Computed values

We ran r2SCAN+rVV10 on the band of the wag of GeH2 bonded to Ge and Si (one mode per cell) at the reacting site after the step Ge2H6(g) → Ge2H5* + H* (at neighbouring atoms of two dimers in one row (bare Si and bare Si)) on (2×1) reconstruction of clean Si(001) (computational cell 2.4 nm² in area) (remark: the product may have lower forms) and found that its harmonic wavenumber is 598 cm-1 and its harmonic wavenumber with D in place of H is 430 cm-1. When the band of the Si-O stretch of OH bonded to Si (mixed with the motion of the slab's own bonds; one mode per cell) at the reacting site after the step O-H* + GaMe3 → O-GaMe2* + CH4 on α-cristobalite SiO2(101) surface with 4.9 single silanol groups per nm² (computational cell 1.6 nm² in area) is calculated with rev-vdW-DF2 (remark: such values missed their lab check in r2SCAN+rVV10; the product may have lower forms), the harmonic wavenumber is 890 cm-1.